| Compound | Space group | Case | Method | Remark | Result |
|---|---|---|---|---|---|
| Ge4Se3S | P-1 | Au on Ge's site, an ordered alloy, on the 2i site with 1 S + 2 Se neighbours at a mean 2.53 Å | r2SCAN+rVV10 with HSE06 band edges | spin-orbit coupling matters here, and is left out; less sure for a partly filled d or f shell; this method missed its lab check | transition level above valence band (0/-1) 0.10 eV; transition level below conduction band (0/-1) 1.35 eV; transition level above valence band (-1/-3) 1.10 eV; transition level below conduction band (-1/-3) 0.36 eV |
| the reaction CH2CHCH* → CHCHCH* + H* on Ni-terminated δ-Ni2Si(100) (axes b < a < c) precovered with 15.3 Si per nm² | - | 1.05 nm² cell | harmonic transition-state theory on RPBE//rev-vdW-DF2 | the surface itself rearranges | log10 of the forward rate constant in s⁻¹ (200 °C) -0.5; log10 of the forward rate constant in s⁻¹ (300 °C) 2.1; log10 of the forward rate constant in s⁻¹ (400 °C) 3.9 |
| complex of Hf(SiCl3)I3 with HI resulting from gas-phase silyl group transfer between HfI4 and SiHCl3 | - | singlet state | ωB97X-D3(BJ) | - | Hf-I distance (bond that the reaction breaks) 3.04 Å; Hf-I Mayer bond order (bond that the reaction breaks) 0.42; H-Si distance (bond that the reaction breaks) 4.83 Å; H-Si Mayer bond order (bond that the reaction breaks) 0.00; Hf-Si distance (bond that the reaction forms) 2.66 Å; Hf-Si Mayer bond order (bond that the reaction forms) 0.76 |
| 3C-SiC | F-43m | Al on Si's site next to C on Si's site, 3C polytype, charge 0, spin 1/2, about Cs symmetry, nucleus: C with 1 C at 1.59 Å, 2 Si at 1.94 Å and 1 Al at 2.19 Å, with the most spin | r2SCAN on HSE06 geometries | in a test radical the isotropic part was over 25% off the all-electron value | isotropic ¹³C hyperfine coupling a 68.9 MHz; axial ¹³C hyperfine coupling b (A∥ = a + 2b) 38.9 MHz |
| amorphous oxide with a metal composition of In:Ga:Zn = 2:1:2 | - | O atom (of those within 4 Å) whose 1s level changes most at an O vacancy (charge 0) | r2SCAN with half a core hole | such values missed their lab check; a learned potential made the glass; some sites may ionize in a larger cell; some sites include a lasting rearrangement of the glass | shift of the centroid of the O K-edge absorption (relative to the same atom without the defect, mean over the 3 sites where it's bonded to 1 In and 2 Ga) -0.15 eV |
| amorphous LaAlO3 | - | reaction Al-O + H2S → Al-SH + H-O of one molecule with one Al-O bond, mean over 3 typical bonds | rev-vdW-DF2 on r2SCAN+rVV10 geometries | the same calculation in r2SCAN+rVV10 missed its lab check on reaction energies; a learned potential made the glass; the search is unsure in glasses with a metal; many such bonds gave no path; at some sites the attacked bond doesn't fully break; at some sites it includes a lasting rearrangement of the glass | reaction energy (from the free gas and the empty glass, negative if favourable) 2.02 eV |
| α-cristobalite SiO2(101) surface with 4.9 single silanol groups per nm² | - | C atom (in C12H14O3Y; bonded to 3 H and C; one of 2 alike) of the adsorbed product of the step O-Y(MeCp)2* + O3 → O-Y(MeCp)(MeCpO3)* (earlier: Y(MeCp)3 binds at O-H and loses MeCp as MeCpH), surface coverage 0.61 nm⁻² | PBEsol ΔSCF on r2SCAN+rVV10 geometries | its lab check passed, but had no case like this; the product may have lower forms | core-level C 1s binding energy (from the vacuum level of the adsorbate-free surface, calibrated to one measured line) 290.06 eV |
| monoclinic HfO2 | P21/c | C on O's site next to In on Hf's site, charge 0, spin 1/2, on the O site with 3 Hf at a mean 2.08 Å, about C1 symmetry, nucleus: O with 2 Hf at 1.98 to 2.05 Å and 1 In at 2.16 Å, 2.78 Å from the atom with the most spin | r2SCAN on HSE06 geometries | in a test radical the isotropic part was over 25% off the all-electron value | isotropic ¹⁷O hyperfine coupling a -13.4 MHz; axial ¹⁷O hyperfine coupling b (A∥ = a + 2b) -2.93 MHz |